DFT results

the aqueous species TeO2F2²⁻ (seesaw-shaped, spin multiplicity 1) was studied in ωB97M-V/SMD//B3LYP-D4 with no outer waters, where its HOMO eigenvalue equals -9.082 eV, its lowest unoccupied molecular orbital (LUMO) energy (state may be diffuse) equals 0.935 eV, its ΔG_solv (implicit solvent) equals -942.6 kJ/mol and its dipole moment in the center-of-mass frame equals 8.18 D.
Within ωB97X-D3(BJ), the product complex of the gas-phase protolysis Ru(CH2CHCH2)2(cod) + HI → Ru(CH2CHCH2)(cod)I + CH3CHCH2 (singlet; cod: 1,5-cyclooctadiene) is found to have a Ru-C bond length (bond that breaks during the reaction) of 2.39 angstrom, a Mayer bond order of the reaction's scissile Ru–C bond of 0.86, a H-I bond length (bond that breaks during the reaction) of 2.91 angstrom, a Mayer bond order of the reaction's scissile H–I bond of 0.00, a Ru–I distance (bond formed in the reaction) of 2.73 angstrom and a Ru-I MBO (bond formed on reaction) of 0.83.
An In atom (bonded to 5 O and 1 H; to 6 O without the defect; 2.28 Å from the defect) at an O vacancy with one H 3.6 Å away (charge -1; as H on metal; the missing O was bonded to 3 In; the metals nearest to the vacant site are Ga at 1.7 Å, In at 1.7 Å, In at 2.3 Å, In at 3.1 Å and In at 3.1 Å) in amorphous oxide with a metal composition of In:Ga:Zn = 3:1:1 was studied in HSE06 on r²SCAN geometries (remark: such values missed their lab check, which had only other elements; a learned potential made the glass; it may ionize in a larger cell; metals trap two of the electrons, and in HSE06 such forms are almost never as stable as charge +1), where its indium-115 quadrupolar coupling C_Q equals -339 MHz.
Sulfur substituting for oxygen in HfZrO4 (HZO) [Pc, monoclinic] (polar orthorhombic phase, alternating Hf and Zr (001) planes, 0 charge state, 3-fold coordinated O site, C1 symmetry) was studied in PBEsol at r²SCAN's lattice, where its mean separation of the defect's sulfur atom from 2 neighbouring hafnium atoms equals 2.380 angstrom.